DFT results

LDA against the same mixture run on KVO₂(OH)₂ [Fdd2], compare: mixture finished: LDA energy relative to the mixture of competing phases = 19 meV atom⁻¹
LDA against the same mixture run on Rh3Ge7 [Im-3m], compare: mixture finished: LDA energy relative to the mixture of competing phases = -21 meV atom⁻¹
LDA against the same mixture run on PrNiH₃ [Cmcm], compare: mixture finished: LDA energy relative to the mixture of competing phases = 69 meV atom⁻¹